Formula; Space group; Case; Method; Remark; Result; lab value
CaAg2GeS4; I222; -; r²SCAN+D3(BJ); -; direction-averaged hole mass mh (harmonic mean) 0.397 m0; -
RbSc2F7; Cmmm; -; hybrid DFT (HSE06); doubtful; direction-averaged hole mass mh (harmonic mean) 4.498 m0; -
ZrSe2; R-3m; two-dimensional (2D) nanosheet, thickness of 4 layers; vdW-DF-cx; -; direction-averaged hole mass mh (harmonic mean) 0.173 m0; -
SnGe3Se3Te; R3m; -; DFT (PBEsol); doubtful: the gap is so narrow that the bands may be inverted; direction-averaged hole mass mh (harmonic mean) 0.203 m0; -
Al2BiSbO8; Cmmm; -; r²SCAN+rVV10; -; direction-averaged hole mass mh (harmonic mean) 1.335 m0; -
Ag2In2Se3S; Pc; -; DFT (r2SCAN); -; "direction-averaged hole mass mh (harmonic mean) 0.261 m0; E_mix (ref. AgInS2 and AgInSe2, both Pna21) 0.105 meV/atom"; -
HgSe; Pnma; -; mTASK; -; direction-averaged hole mass mh (harmonic mean) 0.683 m0; HgSe (zinc blende, F-43m): hole mass = 0.78 m_e (single value)
fergusonite LuNbO4; C2/c; -; DFT (PBEsol); -; direction-averaged hole mass mh (harmonic mean) 1.740 m0; -
BeZn3SeS3; R3m; -; DFT (r2SCAN); -; "direction-averaged hole mass mh (harmonic mean) 0.471 m0; Voigt–Reuss–Hill shear modulus 39.81 GPa; Hill-averaged Young's modulus 102.2 GPa; E_mix (ref. BeZn3Se4 and BeZn3S4, both P-43m) 8.547 meV/atom; ν (Hill average) 0.284; speed of sound (longitudinal, polycrystalline) 5.623 km s⁻¹"; -
ordered Sn0.75Ge0.25S0.25Se1.75; Cm; two-dimensional (2D) nanosheet, 1 monolayer; rVV10; -; direction-averaged hole mass mh (harmonic mean) 0.368 m0; -
AlOCl; Pca2_1; two-dimensional (2D) nanosheet, 1 monolayer; r²SCAN+D3(BJ); doubtful; direction-averaged hole mass mh (harmonic mean) 1.482 m0; -
InAlSe3; Cc; -; DFT (PBEsol); -; "direction-averaged hole mass mh (harmonic mean) 0.341 m0; Voigt–Reuss–Hill shear modulus 16.25 GPa; Hill-averaged Young's modulus 41.01 GPa; largest normal-mode wavenumber at the simulation cell's Brillouin-zone center 389.0 cm⁻¹; ν (Hill average) 0.262; speed of sound (longitudinal, polycrystalline) 3.259 km s⁻¹"; -